1. Ba-Ca-Mg-Au compound BaCaMgAu2 (I-4m2): r²SCAN ε″ (interband, 0.5 eV) 76, ε″ (interband, 0.75 eV) 56, ε″ (interband, 1 eV) 26, ε″ (interband, 1.25 eV) 19, ε″ (interband, 1.5 eV) 17, ε″ (interband, 2 eV) 13